First-principles data

crystal, theory, remark, result
"amorphous La2O3-SiO2-TiO2 (29.9 mol% La2O3 and 24.7 mol% TiO2, balance SiO2)", DFT (r2SCAN), a learned potential made the glass, static dielectric constant 16.5
amorphous Zr64La16Al12Si8 oxynitride with 45% N, r²SCAN+rVV10, a learned potential made the glass, density 5.299 g/cm³; Young's modulus 134 GPa; mean coordination of the cations 5.66; mean bond length 2.174 Å; formation energy -2.64 eV/atom
"amorphous Al2O3-GeO2-SiO2 (34.2 mol% Al2O3 and 28.2 mol% SiO2, balance GeO2)", r²SCAN+rVV10, a learned potential made the glass, density 3.276 g/cm³; Young's modulus 99.3 GPa; mean coordination of the cations 4.38; mean bond length 1.764 Å; formation energy -2.68 eV/atom
amorphous Te66Ge26Ga8, r²SCAN with HSE06's shift, a learned potential made the glass, refractive index at 1550 nm 4.233
amorphous SiO2-doped Al2O3 (11.3 mol% SiO2), DFT (r2SCAN), a learned potential made the glass, static dielectric constant 8.95
amorphous Al70Si14Hf9La7 oxide, DFT (r2SCAN), a learned potential made the glass, static dielectric constant 9.54
amorphous Si0.52Al0.48O0.74N0.68, r²SCAN+rVV10, a learned potential made the glass, density 2.958 g/cm³; Young's modulus 178 GPa; mean coordination of the cations 4.18; mean bond length 1.780 Å; formation energy -2.10 eV/atom
"amorphous In2O3-SnO2-MgO-Ga2O3 (32 mol% MgO, 26.7 mol% In2O3 and 6.7 mol% Ga2O3, balance SnO2)", r²SCAN+rVV10, a learned potential made the glass, density 5.988 g/cm³; Young's modulus 116 GPa; mean coordination of the cations 5.40; mean bond length 2.084 Å; formation energy -2.02 eV/atom
amorphous Hf0.45Y0.31Zr0.24O0.74N0.74, r²SCAN with HSE06's shift, a learned potential made the glass, computed Tauc gap 3.23 eV; refractive index at 633 nm 2.454
amorphous Se65Ge14As11Si10, r²SCAN+D3, a learned potential made the glass, formation energy -0.212 eV/atom
amorphous Se62Si26Te12, r²SCAN with HSE06's shift, "a learned potential made the glass; this method failed a lab check: Tauc gap, between like materials", computed Tauc gap 1.47 eV
amorphous Si0.89B0.06Al0.05O0.87N0.71, r²SCAN+rVV10, a learned potential made the glass, density 2.648 g/cm³; Young's modulus 141 GPa; mean coordination of the cations 3.93; mean bond length 1.681 Å; formation energy -1.99 eV/atom
amorphous Al54Si46 oxynitride with 11% N, r²SCAN+rVV10, a learned potential made the glass, density 2.797 g/cm³; Young's modulus 123 GPa; mean coordination of the cations 4.26; mean bond length 1.741 Å; formation energy -2.83 eV/atom
Fe49Co36Hf15 glass, DFT (r2SCAN), a learned potential made the glass, density 9.684 g/cm³; mean coordination 12.6; mean bond length 2.640 Å; formation energy -0.0136 eV/atom
amorphous In0.71Ga0.23Sn0.06O1.53, r²SCAN with HSE06's shift, a learned potential made the glass, refractive index at 633 nm 2.091
amorphous Al0.64Si0.24B0.12O1.24N0.25, r²SCAN+rVV10, a learned potential made the glass, density 2.828 g/cm³; Young's modulus 134 GPa; mean coordination of the cations 4.17; mean bond length 1.751 Å; formation energy -2.69 eV/atom